{"compound": "α-cristobalite SiO2(101) with 4.9 NH2 per nm²", "system": "reaction N-H* + BCl3 → N-BCl2* + HCl (first ligand exchange), 1.63 nm² cell", "method": "rev-vdW-DF2//r2SCAN+rVV10", "remark": "r2SCAN+rVV10 missed its lab check on barriers; the surface is metastable, as it has a lower form", "E(TS) − E(adsorbed reactants) [eV]": 0.63, "ΔE‡ relative to separated reactants [eV]": -0.90, "reverse activation barrier E_a,r with respect to the adsorbed products [eV]": 0.17, "overall activation energy (maximum energy increase from any state to any later state, including desorption) [eV]": 1.00}
{"compound": "one V atom on free-standing monolayer 1H-MoSe2 with O in place of one Se of the upper face", "method": "HSE06+rVV10 on r2SCAN+rVV10 geometries", "remark": "the same calculation in r2SCAN+rVV10 missed its lab check", "energy at the penetration transition state, referenced to the free atom [eV]": 0.09, "energy difference between the penetration transition state and an adatom on the pristine sheet, positive if the transition state is higher [eV]": 1.69}
{"compound": "the reaction TiI4* → TiI3* + I* on Al-terminated Al3Ti(110) precovered with 17.1 H per nm²", "system": "1.4 nm² cell", "method": "harmonic transition-state theory on optB88-vdW//rev-vdW-DF2", "remark": "the same calculation in rev-vdW-DF2 missed its lab check on clean surfaces' barriers; the surface itself rearranges; the layer rearranges into a higher form than its reference, and a lower one may exist; an adsorbed state may be short-lived; it may split as it lands; the search may have missed a lower arrangement of the layer; may be too fast, as any rise to the separated fragments isn't counted", "log10 k_fwd (s⁻¹) at 200 °C": 10.9, "log10 k_fwd (s⁻¹) at 300 °C": 11.2, "log10 k_fwd (s⁻¹) at 400 °C": 11.4}
{"compound": "α-gallium(III) nitride", "system": "defect pair of a substitutional iron impurity at the gallium site and a nitrogen vacancy (Fe_{Ga}–V_{N}), net spin moment: 5 μB for charge +1, 4 μB for charge 0", "method": "r2SCAN + one-dimensional multiphonon theory with HSE06 coupling", "remark": "the carrier changes its orbital on the way; from an extrapolated curve; other routes probably dominate; such values missed their lab check badly, and real capture can be far faster", "direct multiphonon electron capture cross-section at 300 K, charge state +1 [cm²]": 1e-16}
{"compound": "HfB2", "space_group": "P6/mmm", "system": "Rh migration by the vacancy mechanism, on Hf's site, paired with a vacancy of Hf", "method": "RPBE on r2SCAN geometries", "remark": "not checked against measurements; activation energies built on it missed their lab check", "in-plane migration barrier, (001) plane [eV]": 4.72, "upper bound on the migration barrier for three-dimensional diffusion [eV]": 8.04, "E_saddle,max (solute hops) − E_min (solute–vacancy pair) [eV]": 2.23}
{"compound": "fluorine atom adsorbed on the Al/Co termination of CoAl(110)", "system": "least strongly bound atom of the F adlayer (10.3 nm⁻², 7 per cell), lowest-energy site, other adatoms remaining on the surface", "method": "rev-vdW-DF2", "remark": "magnetic, but relaxed without spin; metastable, as a structure with another adatom moved lies lower", "max. host atom displacement (combined effect of all F in the cell) [Å]": 0.31, "energy needed to deform the host lattice to accommodate all F atoms in the cell [eV]": 0.66}
{"compound": "cubic yttrium(III) oxide", "space_group": "Ia-3, #206", "system": "defect pair of a substitutional silicon impurity at the yttrium site and a substitutional silicon impurity at the yttrium site (Si_{Y}–Si_{Y}), charge +1, spin 1/2, on the Y site with 6 O at a mean 2.28 Å and the Y site with 6 O at a mean 2.28 Å, about C1 symmetry, nucleus: O with 4 Y at 2.24 to 2.29 Å, 4.23 Å from the atom with the most spin", "method": "r2SCAN on HSE06 geometries", "remark": "this charge is never the stable one; in a test radical the isotropic part was over 25% off the all-electron value", "isotropic ¹⁷O HFCC [MHz]": -17.2, "anisotropic part b of the ¹⁷O hyperfine interaction (A∥ = a_iso + 2b) [MHz]": -3.49}
{"compound": "RhAl (rhodium aluminide)", "space_group": "Pm-3m, #221", "system": "molybdenum diffusing by the vacancy mechanism, at an Al lattice site with a paired Al vacancy, rich limits bounded by the pure elements or by spontaneously forming vacancies, no competing compounds included", "method": "optB86b-vdW on r2SCAN geometries", "remark": "the same calculation in r2SCAN missed its lab check; diffusion in real samples may be far faster", "E_a for diffusion, equilibrium c_v, Rh-rich [eV]": 2.85, "E_a for diffusion, equilibrium c_v, Al-rich [eV]": 4.58}
{"compound": "pristine tungsten (110) substrate", "system": "C atom (bonded to 3 H and C) of intact adsorbed RuCpEt(CO)2, adsorbed at an areal density of 0.88/nm²", "method": "r2SCAN ΔSCF on r2SCAN+rVV10 geometries", "remark": "its lab check passed, but had no case like this", "C 1s BE (vs. E_F, one-point calibration to experiment) [eV]": 284.56}
{"compound": "reaction Ti(cyclo[CCHCHCHCH])Cl3* → TiCl3* + cyclo[CCHCHCHCH]* on Si/Ti-terminated C54-TiSi2(131) (axes a < b < c)", "method": "rev-vdW-DF2", "remark": "the saddle has no imaginary mode on a rigid slab; close to its periodic image, so may depend on the cell's size; the barrier may be too low, as DFT didn't follow the whole path; the saddle is mainly another motion than the bond's breaking", "Ti-C separation at the saddle point for the dissociating bond [Å]": 4.05, "transition-state net Bader charge of the adsorbate [e]": -1.78, "ΔE_ZPE‡ for the forward reaction [eV]": -0.01}
{"compound": "HfO2/SiO2 gate stack on Si(001)", "system": "O vacancy (charge +2; 0.1 Å into the amorphous SiO2 from the SiO2/HfO2 interface nearest the channel's upper face; nearest its centre are O at 1.7 Å, O at 2.3 Å and Hf at 2.3 Å) in a stack", "method": "PBEsol on HSE06 geometries", "remark": "atoms' shifts narrowly missed their lab check; one small model of the interface; includes a wider rearrangement of the stack", "defect-induced O 1s core-level binding-energy shift without final-state effects, for an individual atom 1.7 Å from the defect centre [eV]": 0.22, "defect-induced O 1s core-level binding-energy shift without final-state effects, for an individual atom 2.3 Å from the defect centre [eV]": 0.91, "defect-induced Hf 4f core-level binding-energy shift without final-state effects, for an individual atom 2.3 Å from the defect centre [eV]": 0.66, "defect-induced Hf 4f core-level binding-energy shift without final-state effects, for an individual atom 2.6 Å from the defect centre [eV]": 0.26, "initial-state contribution to the defect-induced O 1s binding-energy shift ΔE_B of an individual atom 2.7 Å from the defect center (algebraically lower of 2 distinct shifts at that distance) [eV]": 0.77, "change in O 1s binding energy on introducing the defect (initial-state model, single atom, higher in value of 2 kinds of site 2.7 Å from the defect centre) [eV]": 0.98}
{"compound": "zinc-blende ZnSe", "space_group": "F-43m", "system": "Cl on Se's site next to Li on Zn's site, charge 0, C3v symmetry, atom: the defect's Li, with 1 Cl and 3 Se as neighbours", "method": "r²SCAN", "Einstein frequency along the stiffest axis (all other atoms fixed) [1/cm]": 360, "second-highest vibrational wavenumber from the single-atom partial Hessian (all other atoms frozen) [1/cm]": 359, "lowest principal Einstein frequency of the atom with the rest of the lattice held fixed [1/cm]": 307}
{"compound": "glassy InGaZnO4", "system": "O atom (bonded to 1 In and 2 Ga; 3.57 Å from the defect) at an O vacancy holding one H (charge -1; as H on metal; the missing O was bonded to 2 In and 2 Zn; nearest metals Zn at 1.8 Å, Zn at 2.0 Å, In at 2.1 Å, In at 2.6 Å and Zn at 3.8 Å)", "method": "r²SCAN", "remark": "not checked against measurements; a learned potential made the glass; it may ionize in a larger cell; metals trap two of the electrons, and in HSE06 such forms are almost never as stable as charge +1; without the cell's charged background, about 0.2 eV higher per unit of positive charge; with the core hole its sign may differ", "initial-state ΔBE(O 1s) vs. the O mean in the defect-free film [eV]": 0.18, "initial-state O 1s core-level binding energy shift relative to the same atom in the defect-free structure [eV]": 0.00}
{"compound": "In-Ga-Zn oxide (amorphous, 1:1:4 metal atomic ratio)", "system": "O atom (bonded to 1 In, 1 Ga and 1 Zn at 1.86 to 2.09 Å), quenched, defect-free, sample ID 5", "method": "LAK on r2SCAN geometries", "remark": "such values missed their lab check; a learned potential made the glass", "¹⁷O NMR quadrupolar coupling parameter C_Q [MHz]": 3.37}
{"compound": "hydrogen-terminated Si-face 4H-SiC(0001) surface (one H on each surface Si)", "system": "band of the antisymmetric N-C stretch of CH3 bonded to N (mixed with the rock of CH3 bonded to N; 2 modes per cell) at the reacting site after the step Si-H* + Hf(NMe2)4 → Si-Hf(NMe2)3* + HNMe2, supercell cross-section 1.0 nm²", "method": "rev-vdW-DF2", "remark": "the product may have lower forms", "average length of the stretching bonds [Å]": 1.458}
{"compound": "VN (vanadium mononitride)", "space_group": "Fm-3m, #225", "system": "tensile loading in the [100] direction, uniaxial stress state", "method": "RPBE", "remark": "not checked against measurements; in r2SCAN the structure is unstable, or nearly so, even before it's strained; earlier instabilities weren't tested", "ε_eng at peak tensile stress [%]": 15}